First-principles data

We ran HSE06 ΔSCF on r2SCAN+rVV10 geometries on a surface Zn atom (bonded to 2 O, and to C of the adsorbate; 1.4 Å below the adsorbate-free surface's top heavy atom) beside the adsorbed product of the step AlMe2* → AlMe* + Me* (earlier: AlMe3 monomer dissociates at its bond to Me) on pristine surface of amorphous InGaZnO4 (adsorbed at a surface density of 0.86 × 10¹⁴ per cm²) (remark: its lab check passed, but had no case like this; one small patch, and a learned potential made the glass; the product may have lower forms) and found that its EB(Zn 2p3/2) − EB(substrate Zn 2p3/2) is 0.28 eV.
We ran B2GP-PLYP-D3(BJ)//ωB97X-D3(BJ) on the gas-phase electron–SiF2ClBr collision process yielding the SiF2Br⁺ fragment ion, a neutral Cl atom and 2 free electrons (remark: not checked against measurements) and found that its thermodynamic energy threshold E_thr at 0 K is 13.14 eV.
We ran ωB97M-V/SMD//B3LYP-D4 on the formation of Ta(O)(OH)2(OP(O)(OH)2) and Ta(O)(OH)3 from Ta(O)(OH)2(OTa(O)(OH)2) and H3PO4 in water (1 M undissociated species in pure water, implicit solvent only) (remark: checked against only a few measurements) and found that its G(products) − G(reactants) at 25 °C is 1.4 kJ mol⁻¹ and its electronic reaction energy ΔE is 3.3 kJ mol⁻¹.
We ran ωB97M-V//ωB97X-D3(BJ) on the breakup of the free negative ion RuO2(OH)2⁻ into RuO(OH)2 and O⁻ fragments (remark: not checked against measurements; unsure, as CCSD(T) disagrees; a ground state's spin is unsure) and found that its dissociation energy D_0 is 5.04 eV.
We ran r2SCAN+rVV10//rev-vdW-DF2 on the reaction Mo(N(CH3)2)4* + O* → Mo(CH3NCH2)(N(CH3)2)3* + OH* on Mo(111) (remark: the same calculation in rev-vdW-DF2 missed its lab check) and found that its activation barrier from reactants adsorbed at infinite separation is 0.69 eV.
When N2O adsorbed on H-terminated 4H-SiC(0001), with one H on each top Si atom (coverage 1.02 per nm², reacted: split into N2 (unbound) and OH (with H from the surface, on Si), 1 N-O bond opened) is calculated with RPBE-D3//r2SCAN+rVV10 (remark: not checked against measurements; other products may be lower), the adsorption energy with surface reaction, referenced to the gas-phase molecule (exothermic negative) is -3.64 eV.
When Nd substituting for Hf at the 180° domain wall on (010) in ferroelectric orthorhombic (Pca2_1) Hf0.5Zr0.5O2 (wall propagation by O passage through the cation plane, tetragonal mode flipped with zero polar-layer shift (local Pbca stacking), (001)-layered cations, defect charge -1, located at (0, 0, 0) of the nonpolar prototype cell, areal defect density 1/(53 Å²)) is calculated with LDA on r2SCAN+rVV10 geometries (remark: not checked against measurements; uncorrected for its images' field, which can attract the wall), the easier-direction activation barrier for a domain-wall step across the defect is 0.751 eV, the Ea for the wall step through the defect, harder direction is 0.828 eV, the overall migration barrier of the domain wall past the defect in the easier direction is 0.867 eV and the overall energy barrier for the domain wall to pass the defect, harder direction is 0.924 eV.
When ZrO2 with the monoclinic P21/c structure, Ba acceptors on 3.12% of the cation sublattice, O-site vacancies (1.56%) providing charge compensation (0 GPa, Zr31BaO63 quasirandom supercell, single configuration) is calculated with r²SCAN (remark: not checked against measurements), the mean optical dielectric constant is 4.83.